DFT results

DFT-r2SCAN gives InIrMg$_{2}$ [P6$_{3}$/mmc] a V$_{zz}$(Mg) of -0.98 ×10²¹ V/m², a quadrupole asymmetry parameter for magnesium of 0.00, a magnitude of e²qQ/h at the Mg site of 4.72 MHz, a highest Mg NQR frequency of 1.42 MHz, a V$_{zz}$(In) of 31.3 ×10²¹ V/m² and a quadrupole asymmetry parameter for indium of 0.00.

DFT-r2SCAN predicts that Sr2MnPt3Ga4 [P-4m2] has a ρ × λ (worst axis) of 40.6 ×10⁻¹⁶ Ω m².

DFT-r2SCAN gives Pt$_{3}$Sr$_{4}$Ge [Pmm2] a rigidity modulus of 19.2 GPa, a Young's modulus of elasticity of 50.9 GPa, a ν of 0.32, a density ρ of 7.55 g/cm³, a B of 47.4 GPa and a universal anisotropy index A^U of 0.25.

DFT-r2SCAN gives Ta3PdAl2C [Fd-3m] (remark: metallic, and in good metals electrons carry most of the heat) a B/G of 1.50, a v$_{l}$ of 5.90 km/s, a shear wave velocity of 3.51 km/s, an average acoustic velocity of 3.88 km/s, a Debye temperature (Θ$_{D}$) of 474 K and a κ$_{L}$,min of 1.2 W m⁻¹ K⁻¹.

DFT-HSE06 predicts that Cs$_{3}$NaPt$_{2}$(CN)$_{8}$·3H$_{2}$O [C2/c] has a calculated smallest direct band-gap energy E$_{g}$,dir of 3.17 eV, a calculated band gap including spin-orbit coupling of 2.99 eV and a calculated min. direct gap (incl. SOC) of 2.99 eV.

DFT-r2SCAN gives CeRu2Si2 [I4/mmm] a R at λ = 450 nm of 45 %, a R at λ = 550 nm of 52 %, a R at λ = 633 nm of 48 % and a R at λ = 650 nm of 48 %.

r2SCAN with spin–orbit coupling predicts that Bi$_{2}$P$_{4}$O$_{13}$ [C2/c] has a r2SCAN gap with SOC of 4.37 eV.

r2SCAN+rVV10 predicts that CsPaH2Cl8 [P-1] has a minimum H–Cl interatomic distance of 1.29 angstrom, a minimum Pa–Cl interatomic distance of 2.54 angstrom and a minimum Cs–Cl interatomic distance of 3.63 angstrom.

r2SCAN with spin–orbit coupling gives GaAs [P4$_{2}$/mnm] a spin-splitting energy ΔE (VB) of 0.00 meV, a k-linear spin-splitting coefficient of the valence band of 0.00 eV Å, a spin splitting of the conduction band of 0.00 meV and a conduction-band spin-splitting constant α of 0.00 eV Å.

DFT-r2SCAN predicts that RhSc$_{2}$Si$_{3}$ [Cm] has a bulk modulus K of 126 GPa.

DFT-r2SCAN predicts that Zn$_{2}$Cu$_{2}$Ca$_{3}$Si$_{4}$ [Immm] has a plasma energy ħω_p of 4.08 eV, a Fermi-surface rms average of v$_{F}$ of 5.76 ×10⁵ m/s, a product of resistivity and mean free path of 17.9 ×10⁻¹⁶ Ω m², a plasma frequency along the direction where it is lowest of 3.11 eV, a highest plasma frequency ω$_{p}$ in any direction of 4.57 eV and a product of bulk resistivity and mean free path (ρ$_{0λ}$) along the optimal axis of 14.3 ×10⁻¹⁶ Ω m².

DFT-r2SCAN gives In$_{2}$MgLa$_{2}$ [C2/m] a single-crystal elastic constant C46 of 0.7 GPa.

r2SCAN+U gives Sr$_{3}$CeC$_{3}$O$_{13}$P [R3m] a saturation magnetic polarisation J$_{s}$ of 0.043 T.

DFT-r2SCAN gives Sr6Ag2S [P21/c] an average Sr Bader charge of 1.08 e, an average Ag Bader charge of -2.42 e and an average S Bader charge of -1.66 e.

r2SCAN+U predicts that Co$_{2}$CuRb$_{4}$O$_{7}$ [P$\bar{1}$] has a cell volume per atom of 19.5 Å^3/atom.

DFT-r2SCAN predicts that MoTi$_{5}$ [P$\bar{1}$] has a Ti 3d PDOS at E$_{F}$ (states/eV/Ti atom) of 1.03 and a Mo 4d PDOS at E$_{F}$ (states/eV/Mo atom) of 0.51.